Al2ZnTa (P4/mmm, no. 123), neutral Ta(Al) defect, 32-atom supercell
functional: BEEF-vdW
N(E) within ~0.4 eV of E_F: 0.426 states/eV per atom

MgRuIrGe (F-43m), neutral Ge vacancy, 32-atom cell
functional: r2SCAN meta-GGA
N(E) within ~0.4 eV of E_F: 0.659 states/eV per atom

germanium (Ge)
functional: DFT (PBEsol)
N(E) within ~0.4 eV of E_F: 0.037 states/eV per atom

La8GeTe4S3 (R-3m, no. 166), neutral V(Te) defect (site 1 of 2), 32-atom supercell
functional: DFT (PBEsol)
N(E) within ~0.4 eV of E_F: 0.549 states/eV per atom

Pt5Mo3 (Cmmm, no. 65)
functional: r2SCAN+rVV10+SOC
N(E) within ~0.4 eV of E_F: 0.989 states/eV per atom

ordered Ta0.5Nb0.5VN2 (P-6m2, no. 187), Hf(Ta) defect, 1 out of 4
functional: r2SCAN meta-GGA
N(E) within ~0.4 eV of E_F: 0.322 states/eV per atom

Pt2MgSi2 (C2/m, no. 12), neutral Pt(Mg) defect, 30-atom supercell
functional: DFT (PBEsol)
N(E) within ~0.4 eV of E_F: 0.303 states/eV per atom

CuYSi (P4/nmm, no. 129), Ga(Si) defect, 1 out of 8
functional: DFT (PBEsol)
N(E) within ~0.4 eV of E_F: 0.461 states/eV per atom

Al2Co (P4/mmm, no. 123)
functional: HSE06 hybrid DFT
N(E) within ~0.4 eV of E_F: 0.289 states/eV per atom

Al5RhY (P4/mmm, no. 123)
functional: DFT (PBEsol)
remark: doubtful
N(E) within ~0.4 eV of E_F: 0.249 states/eV per atom

Ni5Mo (F-43m, no. 216)
functional: DFT-LDA
N(E) within ~0.4 eV of E_F: 1.000 states/eV per atom

Al2AgNi (P4/mmm, no. 123), neutral Ni(Ag) defect, 32-atom supercell
functional: r2SCAN meta-GGA
N(E) within ~0.4 eV of E_F: 0.294 states/eV per atom

Nb10Si7 (P-31m, no. 162), As(Si) defect (6-fold site), 1 out of 14
functional: DFT (PBEsol)
N(E) within ~0.4 eV of E_F: 0.506 states/eV per atom

Rh4La2MgSi3 (P-4m2, no. 115), neutral V(Si) defect (5-fold site), 30-atom supercell
functional: r2SCAN+rVV10
N(E) within ~0.4 eV of E_F: 0.512 states/eV per atom

MgTi2O4 (I41/amd), Fe substituting for Mg, 1 in 4
functional: SCAN+rVV10
N(E) within ~0.4 eV of E_F: 0.467 states/eV per atom
spin polarisation in the vicinity of the Fermi level: -4.67 %
net spin magnetisation per cell: 2.652 μB
maximum atom-resolved spin moment: 3.387 μB

Sc4Y (C2/m, no. 12), neutral V(Sc) defect, 30-atom supercell
functional: DFT-LDA
N(E) within ~0.4 eV of E_F: 1.857 states/eV per atom